Calculated properties

PET-OMat-S (machine-learned potential) gives La2AuSb (space group P4/mmm) an incompressibility of 58 GPa.
SG4 predicts that FrCdCl3 (space group Pm-3m) has an incompressibility of 34 GPa.
PET-OMAD-S (machine-learned potential) predicts that Sc3In2YN6 (space group P-3m1) has an incompressibility of 177 GPa.
r2SCAN+D3(BJ) gives HfTi3S3Se5 (space group P3m1) an incompressibility of 38 GPa.
PET-MAD-S 1.6 (machine-learned potential) predicts that Y3Zr3Sb2As4 (space group P-1) has an incompressibility of 87 GPa.
DFT (PBEsol) gives V3Cr (space group Fm-3m) an incompressibility of 217 GPa.
PET-MAD-S 1.6 (machine-learned potential) gives InGaScAsS3 (space group Cm) an incompressibility of 30 GPa.
SevenNet-0 (machine-learned potential) predicts that Ta2CSb (space group P6_3/mmc) has an incompressibility of 160 GPa.
DFT (PBEsol) predicts that ordered Ta0.4Nb0.6N (space group P-6m2) has an incompressibility of 348 GPa.
DFT (PBEsol) predicts that Cs2ThCl4I2 (space group C2/m) has an incompressibility of 10 GPa.
SevenNet-l3i5 (machine-learned potential) gives CdSnTeO6 (space group P312) an incompressibility of 103 GPa.
PET-OMAD-S (machine-learned potential) gives ordered Sc0.5In0.25Al0.25N (space group P3m1) an incompressibility of 145 GPa.
DFT (PBEsol) gives Ba2Mg2As2O (space group I4/mmm) an incompressibility of 45 GPa.
vdW-DF2 gives ordered RbCl0.25Br0.75 (space group Pm-3m) an incompressibility of 15 GPa.
HISS predicts that CaNiGeSi2 (space group I4mm) has an incompressibility of 101 GPa.
PET-OMat-S (machine-learned potential) predicts that Ga5NAs4 (space group Imm2) has an incompressibility of 68 GPa.